Computed values

Calculations on BaNaO6SbZr in R-3, rhombohedral with r²SCAN yield a theoretical density of 5.82 g/cm³, a formation energy with respect to competing phases of 5 meV/atom and a crystal binding energy relative to isolated atoms of 5.53 eV/atom.

With r²SCAN, we obtain for nickel nitride in P6_322, hexagonal a theoretical density of 8.22 g/cm³, a crystal binding energy relative to isolated atoms of 4.66 eV/atom and a density of states at the Fermi level of 0.528 per eV per atom. When Ni3N (hexagonal, P6322) is measured, the density is 7.66 g/cm³.

With r²SCAN, we obtain for NiIrSn intermetallic in P6_3/mmc, hexagonal a theoretical density of 13.94 g/cm³, a formation energy with respect to competing phases of 101 meV/atom, a crystal binding energy relative to isolated atoms of 5.06 eV/atom and a density of states at the Fermi level of 0.69 per eV per atom.

Calculations on O42Rb9Rh8ScSn12 in P-1, triclinic with r²SCAN yield a theoretical density of 5.15 g/cm³, a formation energy with respect to competing phases of 18 meV/atom and a crystal binding energy relative to isolated atoms of 4.64 eV/atom.

With r²SCAN, we obtain for La2Pd intermetallic in C2/m, monoclinic a theoretical density of 7.00 g/cm³, a formation energy with respect to competing phases of 26 meV/atom, a crystal binding energy relative to isolated atoms of 4.55 eV/atom and a density of states at the Fermi level of 0.83 per eV per atom.

With r2SCAN+U, we obtain for As4Co3Mg3O16 in P2_1/c, monoclinic a theoretical density of 4.24 g/cm³ and a formation energy with respect to competing phases of 38 meV/atom.

With GGA-PBEsol, we obtain for Au3CaCuSi4Y3 in P6_3/mmc, hexagonal a theoretical density of 7.52 g/cm³, a formation energy with respect to competing phases of 28 meV/atom and a density of states at the Fermi level of 0.28 per eV per atom.

Calculations on the bismuth vanadium oxide BiV3O9 in C222_1, orthorhombic with r²SCAN yield a theoretical density of 4.22 g/cm³, a formation energy with respect to competing phases of 45 meV/atom and a crystal binding energy relative to isolated atoms of 5.49 eV/atom.

With r2SCAN+U, we obtain for Ba2Fe2GeO7 in P212121 a theoretical density of 4.83 g/cm³ and a formation energy with respect to competing phases of 2 meV/atom.

Calculations on Ba7CdO28Sr6 in P-1, triclinic with r²SCAN yield a theoretical density of 5.17 g/cm³, a formation energy with respect to competing phases of 39 meV/atom and a crystal binding energy relative to isolated atoms of 4.48 eV/atom.

With r2SCAN+rVV10, we obtain for As6CuGaMgSn3 in P-42m, tetragonal a theoretical density of 5.25 g/cm³, a formation energy with respect to competing phases of 6 meV/atom, a crystal binding energy relative to isolated atoms of 3.39 eV/atom and a density of states at the Fermi level of 0.00 per eV per atom.

Calculations on copper(I) tetrabromoaluminate in Pna2_1, orthorhombic with r2SCAN+rVV10 yield a theoretical density of 4.06 g/cm³, a formation energy with respect to competing phases of -10 meV/atom and a crystal binding energy relative to isolated atoms of 3.26 eV/atom.

Calculations on MoGaAl intermetallic in Cmcm, orthorhombic with HSE yield a theoretical density of 7.15 g/cm³ and a formation energy with respect to competing phases of 12 meV/atom.

Calculations on Tm2Ru2Sn intermetallic in C2/c, monoclinic with r²SCAN yield a theoretical density of 10.55 g/cm³, a formation energy with respect to competing phases of 14 meV/atom and a density of states at the Fermi level of 0.25 per eV per atom.

With r²SCAN, we obtain for Ni3SnBi2 intermetallic in P6_3/mmc, hexagonal a theoretical density of 9.65 g/cm³, a formation energy with respect to competing phases of 79 meV/atom, a crystal binding energy relative to isolated atoms of 3.64 eV/atom and a density of states at the Fermi level of 0.45 per eV per atom.

With r²SCAN, we obtain for Sc3Zr2Sn3 intermetallic in P6_3/mcm, hexagonal a theoretical density of 5.99 g/cm³, a formation energy with respect to competing phases of 22 meV/atom, a crystal binding energy relative to isolated atoms of 4.84 eV/atom and a density of states at the Fermi level of 0.82 per eV per atom.